With harmonic transition-state theory on optB88-vdW//rev-vdW-DF2, we obtain for SiClF<sub>2</sub>* dissociation to SiF<sub>2</sub>* + Cl* over Si-terminated HfSi(210) (lattice constants b < c < a) (remark: the same calculation in rev-vdW-DF2 missed its lab check on barriers) a log₁₀ of the forward rate constant k<sub>f</sub> (s⁻¹) at 200 °C of 12.2, a log₁₀ of the forward rate constant k<sub>f</sub> (s⁻¹) at 300 °C of 12.3, a log₁₀ of the forward rate constant k<sub>f</sub> (s⁻¹) at 400 °C of 12.4 and a log10 k<sub>b</sub> (s⁻¹ per site, unit coverages) at 300 °C of 11.2.

With harmonic transition-state theory on optB88-vdW//rev-vdW-DF2, we obtain for the reaction ScCl3* + SiCl3* → ScCl2* + SiCl4* on Sc/Si-terminated ScSi(010) (axes c < a < b) (remark: the same calculation in rev-vdW-DF2 missed its lab check on barriers; only an estimate, as no saddle converged; a reactant or product has no intact minimum; further bonds break past the saddle) a lg(k<sub>f</sub>/s⁻¹) at 200 °C, site-normalised, unit coverages of -29.0, a lg(k<sub>f</sub>/s⁻¹) at 300 °C, site-normalised, unit coverages of -21.4 and a lg(k<sub>f</sub>/s⁻¹) at 400 °C, site-normalised, unit coverages of -16.0.

With harmonic transition-state theory on r²SCAN+rVV10//rev-vdW-DF2, we obtain for the reaction TiCpCl3* + SiH3* → TiCpCl2* + SiH3Cl* on Si/Ti-terminated C54-TiSi2(131) (axes a < b < c) (remark: the same calculation in rev-vdW-DF2 missed its lab check on barriers; a much lower path may exist) a lg(k<sub>f</sub>/s⁻¹) at 200 °C, site-normalised, unit coverages of -9.9, a lg(k<sub>f</sub>/s⁻¹) at 300 °C, site-normalised, unit coverages of -6.0, a lg(k<sub>f</sub>/s⁻¹) at 400 °C, site-normalised, unit coverages of -3.2 and a log10 k<sub>b</sub> (s⁻¹ per site, unit coverages) at 300 °C of -8.9.

Calculations on the reaction Rh(C2H4)2(acac)* → Rh(CH3C(O)CHC(CH2)O)(C2H4)2* + H* on Rh(211) precovered with 5.6 CH3 per nm² (1.78 nm² cell, acac: acetylacetonate) with harmonic transition-state theory on r²SCAN+rVV10//rev-vdW-DF2 (remark: the same calculation in rev-vdW-DF2 missed its lab check on clean surfaces' barriers; the slab's lower magnetic state isn't used; may be too fast, as any rise to the separated fragments isn't counted) yield a log₁₀ of the forward rate constant k<sub>f</sub> (s⁻¹) at 200 °C of 7.7, a log₁₀ of the forward rate constant k<sub>f</sub> (s⁻¹) at 300 °C of 8.5, a log₁₀ of the forward rate constant k<sub>f</sub> (s⁻¹) at 400 °C of 9.1 and a log10 of the reactive sticking coefficient at 300 °C, neglecting site blocking by the layer of 0.0.

Calculations on the surface reaction CH<sub>3</sub>CH(CH<sub>3</sub>)OH_ads → CH<sub>3</sub>C(CH<sub>3</sub>)OH_ads + H_ads on Ir(111) with 2.9 × 10¹⁴ cm⁻² of preadsorbed CH<sub>2</sub>CHCH<sub>2</sub> (supercell area of 1.03 nm²) with harmonic transition-state theory on RPBE//rev-vdW-DF2 (remark: the layer rearranges into a higher form than its reference, and a lower one may exist; may be too fast, as any rise to the separated fragments isn't counted; the reactant is unbound in this method, so this means little) yield a log₁₀ of the forward rate constant k<sub>f</sub> (s⁻¹) at 200 °C of 0.2, a log₁₀ of the forward rate constant k<sub>f</sub> (s⁻¹) at 300 °C of 2.5 and a log₁₀ of the forward rate constant k<sub>f</sub> (s⁻¹) at 400 °C of 4.0.

With harmonic transition-state theory on rev-vdW-DF2, we obtain for dissociation of adsorbed SiCl<sub>4</sub> into adsorbed SiCl<sub>3</sub> and adsorbed Cl on Ni-terminated δ-Ni<sub>2</sub>Si(100), axes ordered b < a < c, at a CO precoverage of 5.7 nm⁻² (supercell area of 1.05 nm²) (remark: this method missed its lab check on clean surfaces' barriers; the layer rearranges into a higher form than its reference, and a lower one may exist; may be too fast, as any rise to the separated fragments isn't counted) a log₁₀ of the forward rate constant k<sub>f</sub> (s⁻¹) at 200 °C of 5.0, a log₁₀ of the forward rate constant k<sub>f</sub> (s⁻¹) at 300 °C of 6.2 and a log₁₀ of the forward rate constant k<sub>f</sub> (s⁻¹) at 400 °C of 7.0.

With harmonic transition-state theory on optB88-vdW//rev-vdW-DF2, we obtain for HCN* dissociation to CH* + N* over N-precovered (12.1 nm⁻²), Si-terminated tetragonal WSi<sub>2</sub>(112) (supercell area of 1.24 nm²) (remark: the same calculation in rev-vdW-DF2 missed its lab check on clean surfaces' barriers; the surface itself rearranges; the layer rearranges into a lower form than its reference; the layer has a lower arrangement that the search missed; the barrier may be too high, as the path starts above the reactants' lowest state; the saddle has no imaginary mode on a rigid slab; counts from the reactant's rearranged layer; the top may be too high, as its layer is in a higher form than the reactant's; may include a further rebuilding of the surface; a lower path, on which other bonds change too, may exist; the barrier may be too low, as DFT didn't follow the whole path) a log₁₀ of the forward rate constant k<sub>f</sub> (s⁻¹) at 200 °C of -5.9, a log₁₀ of the forward rate constant k<sub>f</sub> (s⁻¹) at 300 °C of -2.6 and a log₁₀ of the forward rate constant k<sub>f</sub> (s⁻¹) at 400 °C of -0.3.

Calculations on the reaction Al(CH3CH(CH2)CH3)F2* → AlF2* + CH3CH(CH2)CH3* on Al-terminated NiAl(100) with harmonic transition-state theory on RPBE//rev-vdW-DF2 yield a log₁₀ of the forward rate constant k<sub>f</sub> (s⁻¹) at 200 °C of 3.6, a log₁₀ of the forward rate constant k<sub>f</sub> (s⁻¹) at 300 °C of 5.2, a log₁₀ of the forward rate constant k<sub>f</sub> (s⁻¹) at 400 °C of 6.3, a log10 k<sub>b</sub> (s⁻¹ per site, unit coverages) at 300 °C of 5.2 and a log10 of the fraction of gas-phase collisions with the surface that lead to reaction at 300 °C of 0.0.

With harmonic transition-state theory on r²SCAN+rVV10//rev-vdW-DF2, we obtain for the conversion of surface-bound Si<sub>2</sub>H<sub>6</sub> to surface-bound SiH<sub>3</sub>SiH<sub>2</sub> and one H adatom on Ru(0001) with acac preadsorbed at an areal density of 2.5 nm⁻² (1.59 nm² cell, acac: acetylacetonate) (remark: the same calculation in rev-vdW-DF2 missed its lab check on clean surfaces' barriers; an adsorbate has partly split; an adsorbed state may be short-lived; it may split as it lands) a log₁₀ of the forward rate constant k<sub>f</sub> (s⁻¹) at 200 °C of 9.7, a log₁₀ of the forward rate constant k<sub>f</sub> (s⁻¹) at 300 °C of 10.4 and a log₁₀ of the forward rate constant k<sub>f</sub> (s⁻¹) at 400 °C of 10.9.

With harmonic transition-state theory on RPBE//rev-vdW-DF2, we obtain for the reaction Co(acac)2* → Co(acac)* + acac* on Co/Si-terminated CoSi(100) precovered with 10.2 H per nm² (1.56 nm² cell, acac: acetylacetonate) (remark: DFT didn't follow the whole path; may be too fast, as any rise to the separated fragments isn't counted; the reactant is unbound in this method, so this means little) a log₁₀ of the forward rate constant k<sub>f</sub> (s⁻¹) at 200 °C of 1.5, a log₁₀ of the forward rate constant k<sub>f</sub> (s⁻¹) at 300 °C of 3.8 and a log₁₀ of the forward rate constant k<sub>f</sub> (s⁻¹) at 400 °C of 5.4.

Calculations on the reaction MoF6* + Si(CH3)3* → MoF5* + SiF(CH3)3* on Mo(110) with harmonic transition-state theory on r²SCAN+rVV10//rev-vdW-DF2 (remark: the same calculation in rev-vdW-DF2 missed its lab check on barriers; an adsorbed state has a lower form, perhaps behind a barrier; a lower minimum lies just before the saddle; only an estimate, as no saddle converged; further bonds break past the saddle) yield a lg(k<sub>f</sub>/s⁻¹) at 200 °C, site-normalised, unit coverages of 10.2, a lg(k<sub>f</sub>/s⁻¹) at 300 °C, site-normalised, unit coverages of 10.5 and a lg(k<sub>f</sub>/s⁻¹) at 400 °C, site-normalised, unit coverages of 10.7.

With harmonic transition-state theory on RPBE//rev-vdW-DF2, we obtain for the reaction Ir(C2H4)2(Cp)* + H* → Ir(C2H4)2* + CpH* on Si-terminated IrSi(011) (axes b < a < c) (remark: the path may rise further; the barrier may be far too high, as the path may not begin at the reactant's lowest pose; only an estimate, as no saddle converged) a lg(k<sub>f</sub>/s⁻¹) at 200 °C, site-normalised, unit coverages of 3.5, a lg(k<sub>f</sub>/s⁻¹) at 300 °C, site-normalised, unit coverages of 5.5, a lg(k<sub>f</sub>/s⁻¹) at 400 °C, site-normalised, unit coverages of 7.0 and a log10 k<sub>b</sub> (s⁻¹ per site, unit coverages) at 300 °C of -12.3.